C-doped hBN (dopants on B sites (0,-1), (0,0) and N sites (0,-1), (0,1)) at a lattice strain of (+1, +1)% by r2SCAN Berry phase and orbital centroids → Stark dipole 21.5 D